Computed values

Task: estimate the HSE06 ΔSCF on r2SCAN+rVV10 geometries result for a surface Al atom (bonded to F and 4 O, and to C of the adsorbate; 1.8 Å below the adsorbate-free surface's top heavy atom) beside intact adsorbed CF2 on a-Al2O3 with F coverage of 7.2 nm⁻² (coverage 0.90 per nm²) (remark: its lab check passed, but had no case like this; one small patch, and a learned potential made the glass; the surface is metastable, as it has a lower form; its calibration, in a metal, may not carry over; at best metastable, as a reacted form is lower).
Answer: Al 2p3/2 core ionization energy (relative to the vacuum level of the surface with no adsorbate, calibrated using one experimental peak) 81.80 eV

Task: estimate the HSE result for a germanium vacancy close to the Ge(001)/HfO2 interface (4.7 Å into the Ge from interface 1, the upper (001) face of Ge against HfO2, at a site bonded to 4 Ge) (remark: one site in one model; one charge is only metastable; this method missed its lab check).
Answer: vertical charge transition level above the Ge VBM (charge +2 → +1) -0.04 eV, energy gained by relaxing the defect in charge state +1 from the geometry of charge state +2 0.30 eV, vertical charge transition level above the Ge VBM (charge +1 → +2) -0.49 eV, energy gained by relaxing the defect in charge state +2 from the geometry of charge state +1 0.15 eV and mass-weighted displacement ΔQ between charge states +2 and +1 4.4 amu^½ Å

Q: What does r2SCAN ΔSCF on r2SCAN+rVV10 geometries give for a surface N atom (bonded to H and 3 Ti, and to B of the adsorbate; donating 2 H bonds to N; 0.2 Å above the adsorbate-free surface's top heavy atom) beside intact adsorbed BF3 on NH-terminated TiN(111) (1 ML of NH on the sites of the next N layer) (coverage 1.08 per nm²) (remark: its lab check passed, but had no case like this; an idealized termination)?
A: The N 1s BE (vs. EF, one-point calibration to experiment) is 397.19 eV, the N 1s relative binding energy (substrate line set to zero) is -0.03 eV, the ΔBE_initial(N 1s) vs. substrate peak is -0.86 eV and the final-state contribution to the N 1s core-level shift relative to the substrate peak is 0.83 eV.

Q: What does r2SCAN molecular dynamics give for one impact of a neutral 15 eV Ar atom on GaN(0001) carrying 3 Cl per 4 outermost Ga (incident along the normal, aimed at a point 0.1 Å from the middle of the widest gap between the top atoms, on a line that passes 0.89 Å from Ga 0.1 Å below the top and 0.96 Å from N 0.7 Å below the top, slab at 0 K, depths below the host's highest atom, negative above it) (remark: one trajectory, not a mean)?
A: The potential energy change at 1.3 fs is -0.03 eV, the potential energy change at 8.9 fs is 0.09 eV, the potential energy change at 16.6 fs is 0.78 eV, the potential energy change at 24.7 fs is 2.65 eV, the potential energy change at 33.5 fs is 4.45 eV and the potential energy change at 43.6 fs is 5.18 eV.

Q: What does r2SCAN with HSE06 band edges give for tin at the magnesium position in ordered Mg0.25Zn0.75Se (No. 215) (an ordered alloy) (remark: the host's gap may be too narrow)?
A: The trap level Et − Ev (2+/+) is 1.32 eV, the trap depth Ec − Et (2+/+) is 1.32 eV, the trap level Et − Ev (+/0) is 1.74 eV and the trap depth Ec − Et (+/0) is 0.90 eV.

Q: What does r2SCAN + one-dimensional multiphonon theory with HSE06 coupling give for antimony at the zinc position in ZnTe (No. 216) (net spin 1 μB at charge 0 and 0 μB at charge -1) (remark: one vibration describes it poorly; such values missed their lab check badly, and real capture can be far faster)?
A: The electron trapping cross-section at room temperature, direct multiphonon mechanism, trap charge 0 before capture is 8.2e-17 cm².

Task: estimate the r2SCAN+rVV10 result for a surface Ga atom (bonded to 3 O, and to N of the adsorbate; 1.2 Å below the adsorbate-free surface's top heavy atom) beside intact adsorbed Ga(NMe2)3 on a-InGaZnO4 (6.9 OH/nm²) (coverage 0.86 per nm²) (remark: one small patch, and a learned potential made the glass; the surface is metastable, as it has a lower form; a bond of the surface opens).
Answer: length of the shortest gallium–oxygen bond 1.83 Å, length of the longest gallium–oxygen bond 1.87 Å and d(Ga–N_ads) 1.99 Å

Task: estimate the PBEsol on HSE06 geometries result for a Ge dangling bond (backed by three Si) (charge 0; spin moment 1 μB; 0.6 Å into the Si0.75Ge0.25 from the interface; nearest its centre are Ge at 0.0 Å, Si at 2.3 Å and Si at 2.4 Å) in a stack of SiO2 on relaxed Si0.75Ge0.25(001) (remark: atoms' shifts narrowly missed their lab check; one small model of the interface; the alloy is an ordered stand-in).
Answer: defect-induced Si 2p core-level binding energy shift (initial-state approximation, mean of 2 atoms at 3.7 Å from the defect centre) -0.02 eV, initial-state contribution to the defect-induced Si 2p binding-energy shift of an atom 3.9 Å from the defect's center 0.00 eV, defect-induced Si 2p core-level binding energy shift (initial-state approximation, mean of 3 atoms at 4.0 Å from the defect centre) 0.00 eV, defect-induced O 1s core-level binding energy shift (initial-state approximation, mean of 2 atoms at 4.0 Å from the defect centre) -0.01 eV and initial-state contribution to the defect-induced Si 2p binding-energy shift of an atom 4.1 Å from the defect's center 0.00 eV

Task: estimate the r2SCAN+rVV10//rev-vdW-DF2 result for the surface reaction MoBr4* → MoBr3* + Br* on silicon-terminated tetragonal MoSi2(112) precovered with 6.5 CH3/nm² (1.24 nm² cell) (remark: the same calculation in rev-vdW-DF2 missed its lab check on clean surfaces' barriers; the layer has a lower arrangement that the search missed; the surface itself rearranges; the layer rearranges into a higher form than its reference, and a lower one may exist; may include a further rebuilding of the surface; it binds differently on the clean surface).
Answer: difference in gas-referenced transition-state energy between the covered and clean surfaces (covered − clean) 3.80 eV

Q: What does ωB97X-D3(BJ) give for the product complex of the gas-phase ligand exchange Ni(dmap)2 + SiH(CH3)3 → NiH(dmap) + Si(CH3)3(OCH(CH2N(CH3)2)(CH3)) (singlet; dmap: 1-dimethylamino-2-propoxide)?
A: The Si–O separation for the bond created by the reaction is 1.66 Å and the silicon-oxygen bond order from Mayer analysis for the bond that the reaction forms is 1.09.

Task: estimate the HSE06 on r2SCAN geometries result for an O atom (bonded to 2 In and 1 Ga; 2.68 Å from the defect) at an O vacancy with one H 4.2 Å away (charge -1; as H on metal; the missing O was bonded to 1 In and 2 Ga; the metals nearest to the vacant site are Zn at 1.7 Å, In at 1.8 Å, In at 2.3 Å, In at 2.4 Å and Ga at 3.5 Å) in amorphous In-Ga-Zn oxide (In:Ga:Zn = 4:1:1) (remark: such values missed their lab check; a learned potential made the glass; metals trap two of the electrons, and in HSE06 such forms are almost never as stable as charge +1).
Answer: ¹⁷O NMR quadrupolar coupling parameter C_Q 5.56 MHz

Q: What does GGA-PBEsol give for an isolated Fe adatom at the B-type step (triangular microfacet) on Au(111)?
A: The ΔE(terrace → step foot) is -0.885 eV.